interstitial H near the Al2O3/As-terminated GaAs(001) interface (2.4 Å into the GaAs from interface 2, the lower As-terminated (001) face of GaAs against Al2O3, bonded to 1 As at charge +1, bonded to 1 Ga at charge -1, Fermi level at the VBM of GaAs, against H2 molecules) was studied in HSE06 (remark: one site in one model; its depth differs with its charge; not checked against measurements), where its formation energy (charge +1) equals -0.24 eV and its formation energy (charge -1) equals 1.92 eV.
Within HSE06, an O vacancy near the interface of HfO2/SiO2 on Si(001) (model 2) (0.3 Å into the amorphous HfO2 from interface 3, the second interface of SiO2 with HfO2, at a site bonded to 3 Hf, Fermi level at the VBM of Si, against O2 molecules) (remark: one site in one model; not checked against measurements) is found to have a formation energy (charge +1) of 5.96 eV and a formation energy (charge 0) of 6.64 eV.
a near-interface O interstitial at Al2SiO5 on GaN(0001) (0.0 Å into the amorphous Al2SiO5 from interface 2, the N face, (000-1), of GaN against Al2SiO5, bonded to 1 Al + 3 Ga at charge +2, bonded to 1 Ga + 2 Si at charge -2, Fermi level at the VBM of GaN, against O2 molecules) was studied in HISS (remark: one site in one model; includes a wider rearrangement of the stack; the defect moves or rebonds away from this site; its depth differs with its charge; not checked against measurements), where its formation energy (charge +2) equals -4.05 eV.
Within HSE06, Mg on Ga's site near the interface of amorphous Al2O3 on amorphous InGaZnO4 (0.2 Å into the amorphous InGaZnO4 from interface 2, at a site bonded to 5 O, Fermi level at the VBM of amorphous InGaZnO4, against hcp Mg and α-Ga) (remark: one site in one model; a hybrid's energy for a metal is a doubtful reference; not checked against measurements) is found to have a formation energy (charge +1) of -2.42 eV, a formation energy (charge 0) of -0.54 eV and a formation energy (charge -1) of 1.07 eV.
a near-interface V_W in a-HfO2/1L WSe2 (3.2 Å into the monolayer WSe2 from interface 2, at a site bonded to 6 Se, Fermi level at the VBM of monolayer WSe2, against bcc W) was studied in HISS (remark: one site in one model; the carrier is trapped on other atoms nearby; a hybrid's energy for a metal is a doubtful reference; not checked against measurements), where its formation energy (charge -1) equals 6.05 eV.
amorphous tin zinc oxide (Sn:Zn = 1:2 in atomic ratio) with interstitial hydrogen (mean across 5 OH sites, each with 1 Sn and 1 Zn next to its O, Fermi level at the bottom of the conduction band, with respect to ½H2) was studied in HSE06 (remark: a learned potential made the glass; not checked against measurements), where its formation energy (charge +1) equals -0.80 eV.
Within optB88-vdW//rev-vdW-DF2, atomic Ir adsorbed on Al/Ir-terminated IrAl(110) precovered with 5.9 Al(CH3) per nm² (A = 1.02 nm²) (remark: the same calculation in rev-vdW-DF2 missed its lab check on clean surfaces) is found to have a formation energy (against Ir(s)) of -0.39 eV and a change in adsorption energy from the clean surface (positive if weaker) of -1.95 eV.
Ni(CH3N(CH3)CH2CHN(CH3)CH3)Cl2/Ni(111) was studied in optB88-vdW//rev-vdW-DF2 (remark: the same calculation in rev-vdW-DF2 missed its lab check; some starts fell apart, so it may be short-lived), where its formation energy (against Ni(s), CH4(g), NH3(g), HCl(g) and H2(g)) equals 2.36 eV.